Calculated properties

Compound; Symmetry; Case; Theory; Remark; Result
In3Ga2Te5(001) surface; I4/mmm; film 15.0 angstroms in thickness; GGA-PBEsol; -; surface energy per unit area 0.29 J m-2
Ti3MoZn2; Cmmm; -; r2SCAN+SOC; -; calculated electronic band gap 0.00 eV
In2Al2PSb2As; Cmm2; -; GGA-PBEsol; doubtful: the gap is so narrow that the bands may be inverted; electron band mass 0.05 m₀
AcHgO6I; P312; neutral I interstitial, 27 atoms per supercell; LAK; -; "total spin magnetic moment of the cell 1 Bohr magnetons; maximum spin magnetic moment on a single atom 0.479 Bohr magnetons"
LaRhNiSnAs; P4/nmm; (100) surface, 8.6 Å film; DFT-LDA; doubtful: it includes the strain energy of another functional's geometry; surface energy per unit area 1.20 J m-2
CdHg3Se4; I-42m; In-on-Cd substitution, on 1 of 4 sublattice sites; r²SCAN; -; substitution energy 0.27 eV
AlPt27Pd4; Pm-3m; -; GGA-PBEsol; -; DOS near EF (about ±0.4 eV) 1.370 states/eV per atom
Na3InCl6; R-3; neutral Cl vacancy, 30-atom cell; PBEsol+D3(BJ); -; "total spin magnetic moment of the cell 1 Bohr magnetons; maximum spin magnetic moment on a single atom 0.494 Bohr magnetons"
PtPd2Cu(001) surface; Cmcm; film 7.6 angstroms in thickness; EAM (force field); -; surface energy per unit area 1.88 J m-2
In3P2As(010) surface; Cc; film 18.9 angstroms in thickness; GGA-PBEsol; -; calculated direct gap Eg,dir 0.699 eV
Mg3Cd4Se2Te5; P1; Hg-on-Cd substitution (site 1 of 4), on 1 of 8 sublattice sites; MS1; doubtful: it includes the strain energy of another functional's geometry; substitution energy 0.49 eV
Mg5In(100) surface; Amm2; film 8.1 angstroms in thickness; GGA-PBEsol; -; surface energy per unit area 0.75 J m-2
CdZnSi2As4; I-4; -; HSE; -; E_form -0.24 eV per atom
barite (barium sulfate); -; neutral S monovacancy, 48 atoms per supercell; r²SCAN; -; "average outward relaxation of the first-neighbor shell around the defect -0.208 Å; largest atomic shift in the host crystal 0.265 Å"
ilmenite-type zinc metagermanate; -; Mn-on-Zn substitution, on 1 of 8 sublattice sites; DSH; -; "calculated largest energy gap near the Fermi level 4.840 eV; calculated ε(lowest unoccupied) − ε(highest occupied) 4.840 eV; total spin magnetic moment of the cell 5 Bohr magnetons; maximum spin magnetic moment on a single atom 4.440 Bohr magnetons"
Ti5InBi2; C2/c; neutral In-on-Bi antisite, 32 atoms per supercell; GGA-PBEsol; -; DOS near EF (about ±0.4 eV) 1.054 states/eV per atom